DFT results

DFT-PBEsol gives the band of the Si-H stretch of SiH bonded to Ge and two Si (one mode per cell) at the reacting site after the step Si2H6(g) → Si2H5* + H* (at two bonded surface atoms (bare Ge and bare Ge)) on otherwise H-covered Si(110) (1.3 nm² cell) (remark: not checked against measurements; the product may have lower forms) an out-of-plane IR intensity per cell of 3.6 km/mol.